## D022 TaAl3 (I4/mmm)
WC results
electronic density of states near the Fermi level (within about 0.2 eV): 0.156 states/eV per atom
⟨vF⟩: 3.455 10⁵ m/s

## hexagonal rhenium diboride
vdW-DF-C09 results
electronic density of states near the Fermi level (within about 0.2 eV): 0.211 states/eV per atom

## trigonal VNbCN (P3m1, #156), in the HfNbCN lattice
DFT-PBE results
electronic density of states near the Fermi level (within about 0.2 eV): 0.694 states/eV per atom
⟨vF⟩: 2.879 10⁵ m/s

## YAs (Fm-3m), on the lattice of YSb
DFT (r2SCAN) results
electronic density of states near the Fermi level (within about 0.2 eV): 0.035 states/eV per atom

## WSi (Pm-3m), on the lattice of RuSi
DFT-PBE results
electronic density of states near the Fermi level (within about 0.2 eV): 0.987 states/eV per atom
⟨vF⟩: 5.136 10⁵ m/s

## tetragonal In2NSb (P-4m2, #115)
DFT-PBE results
electronic density of states near the Fermi level (within about 0.2 eV): 0.424 states/eV per atom
⟨vF⟩: 4.655 10⁵ m/s

## titanium(III) nitride, external pressure of 2.5 GPa
DFT-PBEsol results
electronic density of states near the Fermi level (within about 0.2 eV): 0.399 states/eV per atom
⟨vF⟩: 7.380 10⁵ m/s
VRH shear modulus G: 209.5 GPa
VRH Young's modulus: 513.7 GPa
stiffness matrix element C11: 675.7 GPa
stiffness matrix element C12: 131.1 GPa
expt.: TiN (Fm-3m) at ambient pressure: shear modulus = 173 GPa (Brillouin scattering), Young's modulus = 350 GPa; TiN (cubic, Fm-3m) at ambient pressure: C11 = 625 GPa, C12 = 165 GPa

## trigonal NiCuSn (P3m1, #156)
DFT (r2SCAN) results
electronic density of states near the Fermi level (within about 0.2 eV): 0.528 states/eV per atom
⟨vF⟩: 6.053 10⁵ m/s
directionally averaged bare plasma frequency: 6.474 eV
basal-plane Drude plasma energy ħω_p: 6.489 eV
intraband plasma energy for polarisation parallel to the c axis: 6.444 eV
direction-averaged ρλ: 8.442 10⁻¹⁶ Ω m²